Simulation summary

DFT (LDA) predicts that a sheet of Bi2Se2Te (+1% biaxial strain in its plane) has a calculated band gap of 1.0 eV.

LDA (VWN)+SOC gives ZrPt3Se8 (P2/m) (+1.6% biaxial strain in the (001) plane) a calculated band gap of 0.0 eV.